Calculated properties

Calculations on HfI₄ on Hf/N-terminated HfN(100) with r2SCAN+rVV10//rev-vdW-DF2 (remark: the same calculation in rev-vdW-DF2 missed its lab check) yield an adsorption energy (negative if bound) of -5.50 eV and a formation energy (against Hf(s), HI(g) and H2(g)) of -10.81 eV. With HSE, we obtain for a Ca dopant on an Al site paired with a Si dopant on an Al site in alpha-Al₂O₃ (space group R3̄c) (charge +2, spin 1, about C1 symmetry, nucleus: O with 4 Al at 1.87 to 2.20 Å and 1 O at 2.15 Å, with the most spin) a net p spin on the atom (in its PAW sphere) of 0.460 electrons. With LDA on r2SCAN+rVV10 geometries, we obtain for a short-circuited RuO₂(100)/Hf₀.₅Zr₀.₅O₂(001)/RuO₂(100) capacitor with a polar Pca2_1 film and O-terminated electrodes (8 cation planes thick, ordered alloy, rutile RuO2 strained to fit the film, abrupt single-domain model, polarization counted from cubic fluorite, with 1/2 O removed and 1/2 N added for each outermost cation at its top interface, at the bottom electrode) (remark: the same calculation in r2SCAN+rVV10 missed its lab check; an electrode reconstructed; sensitive to spin; includes any change in the interface's bonding) a change in the electron barrier on polarization switching (pointing away from the electrode minus toward it) of 1.69 eV. With ωB97M-V//r2SCAN+rVV10, we obtain for the reaction Y(CH3)3* → Y(CH3)3(g) at the added Y atom (originally bonded to 6 F) on YF3(010) with one added YF3 unit (1.66 nm² cell) (remark: not checked against measurements) a desorption energy of the etch product of 2.67 eV. Calculations on the aqueous reaction [La(H₂O)₉]3+ + C₁₀H₁₂N₂O₈4- ⇄ [La(C₁₀H₁₂N₂O₈)(H₂O)₃]- + 6 H₂O (ligand, in any protonation state: ethylenediaminetetraacetate) with LC-ωPBE-D3(BJ)/SMD//B3LYP-D4 with no outer waters (remark: the same calculation in ωB97M-V/SMD missed its lab check; the method's mean absolute error on like measurements is 10.4 log units) yield a log10 of the binding constant at 25 °C of 39.5. Calculations on the first transition state in the aqueous cleavage of the Si-N bond of SiF₃-N(SiH₃)₂ (a cluster model of silicon nitride) by water (1 further explicit water, in pure water, associative path; at this point: Si-O forms) with ωB97M-V/SMD//B3LYP-D4 (remark: the vibrations don't confirm a saddle) yield a Si-N Wiberg bond order (bond to the leaving group) of 0.82, an intrinsic atomic orbital charge on the central Si of 2.04 e, an intrinsic atomic orbital charge on the leaving N of -1.35 e and a Si-O Wiberg bond order (forming bond) of 0.09. Calculations on the breaking of the Sn-O bond in a cluster model of SnO₂, Sn(OH)₃-OSn(OH)₃, on reaction with H₃PO₄ in the aqueous phase (no further explicit waters, etchant at 1 mol/L, an alternative to the lowest path found, a path on which the metal first binds the new group) with ωB97M-V/SMD//B3LYP-D4 (remark: this method missed its lab check; the metal has fewer neighbors than in many solids, so may react far more easily than its film; the metal may hold too few waters; ωB97M-V's barriers on metals are below measured ones; forms with a further bridge, which can be much lower, were left out) yield a Gibbs energy barrier at 25 °C (largest rise from the reactants or any minimum reached first) of 44.5 kJ/mol. With HSE06 ΔSCF on r2SCAN geometries, we obtain for a Ti dopant on a Si site paired with H in an interstitial position in 4H-SiC (4H polytype, charge -1, on the Si site with 4 C at 1.88 to 1.89 Å, atom: C with 3 Si at 1.84 to 1.86 Å and 1 Ti at 2.02 Å, 2.0 Å from the defect) (remark: such values missed their lab check) a core-level C 1s binding-energy shift (relative to the same site in the perfect crystal) of -1.06 eV and a core-level C 1s binding-energy shift (relative to the mean over C's sites in the perfect crystal) of -1.08 eV. Calculations on an ordered monolayer of the amine C12H27N (R-NH2 → RNH2*, R = dodecyl) on clean RuO₂(110) surface (5.1 molecules/nm², 2 per cell) with rev-vdW-DF2 (remark: this kind of calculation missed its lab check; r2SCAN+rVV10's magnetism here may be an artefact; not every molecule is bonded to the surface; without spin, though the layer may be magnetic) yield a monolayer thickness (from the uncoated surface's top atom to the molecules', not counting H) of 15.3 Å. With r²SCAN, we obtain for a Ga vacancy near the interface of SiO₂ on polar Al₀.₂₅Ga₀.₇₅N (3.9 Å into the Al0.25Ga0.75N from interface 2, the N face, (000-1), of Al0.25Ga0.75N against SiO2, at a site bonded to 4 N, Fermi level at the VBM of Al0.25Ga0.75N, against α-Ga) (remark: one site in one model; a broken-symmetry spin state; not checked against measurements) a formation energy (charge +1) of 7.15 eV. Calculations on a threefold-coordinated Ga with a dangling bond, bonded to two As and one O, near the interface of Al₂O₃ on the cation-terminated In₀.₅Ga₀.₅As(001) surface (0.5 Å into the In0.5Ga0.5As from interface 2, the lower cation-terminated (001) face of In0.5Ga0.5As against Al2O3, total charge 0, reaction: among the atoms of Ga-H + HCl, a step that breaks Ga-H, Al-O, Al-O and O-H and forms Ga-Cl, In-Cl and H-H) with HISS (remark: one path at one site in one model; an end point may not be fully relaxed; the start differs between HSE06 and r2SCAN; not checked against measurements) yield a reaction energy (final less initial state) of -0.71 eV. Calculations on scission of surface-bound RuH₂(PF₃) into surface-bound RuH₂ and PF₃ on the Al/Ru termination of RuAl(110) with harmonic transition-state theory on RPBE//rev-vdW-DF2 (remark: the saddle has no imaginary mode on a rigid slab) yield a log10 of the backward rate constant in s⁻¹ (300 °C, per site at unit coverages) of 11.4.